| crystal | space group | system | functional | remark | result |
|---|---|---|---|---|---|
| (100) tetragonal ordered Sn0.8Ge0.2Te surface | I4 | 9.8 Å film | HSE12 | - | computed band gap 1.21 eV |
| rhombohedral yttrium nickel zinc oxide (Y2NiZnO6) | R-3 | (11-20) slab, 5.4 Å film | r²SCAN+rVV10 | - | E_vac − E_CBM 5.80 eV |
| rhombohedral B2Mo | - | Sn substituting for Mo (SnMo), 1 in 8 | r²SCAN+SOC | doubtful: it includes the strain energy of another functional's geometry | ΔE_sub 5.37 eV |
| trigonal intermetallic Au7Cu2 | P-31m | Zn substituting for Au (ZnAu) (next to 6 Au and 6 Cu), 1 in 21 | GGA-PBEsol | - | ΔE_sub -0.38 eV |
| cubic barium tantalum ruthenium oxide (Ba2TaRuO6) | Fm-3m | Sb substituting for Ta (SbTa), 1 in 4 | AM05 | doubtful: it includes the strain energy of another functional's geometry | ΔE_sub 6.33 eV |
| monoclinic Sb5ScSe3Te6 | Cm | two-dimensional structure, 1 layer | HSE06+D3 | - | computed lowest direct band-gap energy E_dir 1.454 eV |
| monoclinic mercury zinc telluride (Hg2ZnTe3) | Cc | - | PET-OMAD-S (machine-learned potential) | - | frequency of the lowest Γ-point optical mode (negative values denote imaginary frequencies) 16.57 cm-1 |
| A15 AuNb3 | - | Zr substituting for Au (ZrAu), 25% Zr | BLYP | - | electronic density of states near the Fermi level (within about 0.4 eV) 1.168 states/eV per atom |
| tetragonal intermetallic PtCu2 | I4_1/amd | - | HSE06 hybrid DFT | - | computed band gap 0.00 eV |
| (110) tetragonal AsBiGa2 surface | I-42d | 10.6 Å film | SevenNet-l3i5 (machine-learned potential) | - | surface formation energy 0.40 J m⁻² |
| hexagonal ordered Ge1.5Si1.5N4 | P-6 | neutral F at an interstitial site (F_i), 28-atom cell, from the pure elements | GGA-PBEsol | - | formation energy E_f -0.47 eV |
| wolframite-type InO4V | P2/c | As substituting for O (As_O) (2-fold site), 1 in 16 | WC | - | computed highest occupied to lowest unoccupied eigenvalue gap 0.221 eV |
| IrAsSe | P213 | - | HSE06 hybrid DFT | - | formation energy -0.75 eV atom⁻¹ |
| Sc3Rh4Zn | R-3m | Lu substituting for Sc (14-fold site), 1 in 12 | r2SCAN meta-GGA | doubtful: the k-mesh, or the interpolation on it, may be too coarse | electronic density of states near the Fermi level (within about 0.4 eV) 0.303 states/eV per atom |
| rhombohedral hafnium indium selenide (HfInSe2) | R3m | - | GGA-PBEsol | without LO-TO splitting | highest-frequency Γ mode without LO–TO splitting 225 cm-1 |
| tetragonal CaCl2I2Rb2 | I4/mmm | neutral Cl vacancy (VCl), 35-atom cell | HSE06 hybrid DFT | - | computed largest energy gap near the Fermi level 3.224 eV; computed highest occupied to lowest unoccupied eigenvalue gap 1.268 eV; total magnetic moment per cell 1 μ_B; largest local magnetic moment (spin contribution) 0.039 μ_B |